LDA on r²SCAN+rVV10 geometries run on a free-standing (100) film of 6 cation layers cut from polar orthorhombic (Pca21) ZrO2, polar axis c, 1×2 cell, bare, doped with 1 Ti for Zr per 51 Å² cell, dopants in the outermost cation layer (remark: the same calculation in r2SCAN+rVV10 missed its lab check; includes the doped film's leaving its phase with the dopants in the middle) finished: Ti segregation energy relative to the film centre (negative if favourable) = -0.412 eV per Ti
PBEsol on r²SCAN+rVV10 geometries run on a free-standing (001) film of 6 cation layers cut from polar orthorhombic (Pca21) HfO2, polar axis c, 1×2 cell, with 2 × (OH⁻ added on the positive face and H⁺ added on the negative face), doped with 1 Ti for Hf per 52 Å² cell, dopants in the outermost cation layer at the polarization's positive face (remark: the same calculation in r2SCAN+rVV10 missed its lab check) finished: Ti segregation energy relative to the film centre (negative if favourable) = -0.931 eV per Ti